{"compound": "calcium hafnate", "space_group": "P4mm, tetragonal", "method": "r2SCAN meta-GGA", "electron effective mass m* [m₀]": 0.63}
{"compound": "La12Cu6O25", "space_group": "C2", "method": "r2SCAN meta-GGA", "electron effective mass m* [m₀]": 1.30}
{"compound": "C16H14O5", "space_group": "P-1, triclinic", "method": "r²SCAN+rVV10", "electron effective mass m* [m₀]": 3.40}
{"compound": "Cs3O8Ta2Y", "space_group": "P-3m1, trigonal", "method": "r2SCAN meta-GGA", "electron effective mass m* [m₀]": 0.49}
{"compound": "AuGdLa2O6", "space_group": "P-1, triclinic", "method": "r2SCAN meta-GGA", "electron effective mass m* [m₀]": 2.10}
{"compound": "C14H12BrNO4", "space_group": "C2, monoclinic", "method": "r²SCAN+rVV10", "electron effective mass m* [m₀]": 13.00}
{"compound": "KVI4", "space_group": "P-1", "method": "r²SCAN+U+rVV10", "electron effective mass m* [m₀]": 11.00}
{"compound": "K3S6ScTb2", "space_group": "C2/m, monoclinic", "method": "r²SCAN+rVV10", "electron effective mass m* [m₀]": 0.64}
{"compound": "O9Si3TaTl", "space_group": "P-6c2, hexagonal", "method": "r2SCAN meta-GGA", "electron effective mass m* [m₀]": 2.90}
{"compound": "Cl8Cs3PbTl3", "space_group": "R-3m, rhombohedral", "method": "r²SCAN+rVV10", "electron effective mass m* [m₀]": 0.58}
{"compound": "Mn2S4Y", "space_group": "P-1, triclinic", "method": "r2SCAN meta-GGA", "electron effective mass m* [m₀]": 2.00}
{"compound": "Fr2ThF6", "space_group": "P-62m", "method": "r2SCAN meta-GGA", "electron effective mass m* [m₀]": 0.70}